| compound | symmetry | system | theory | remark | density of states within about 0.2 eV of the Fermi level [states/eV per atom] | spin polarisation near the Fermi level [%] | largest spin moment on one atom [μB] |
|---|---|---|---|---|---|---|---|
| hexagonal Bi1 Co4 In1 | P-6m2 | P = 12 GPa | SCAN | doubtful: the cells may be in different spin or electronic states, so their differences needn't come from the stated change | 0.721 | -41.17 | 1.526 |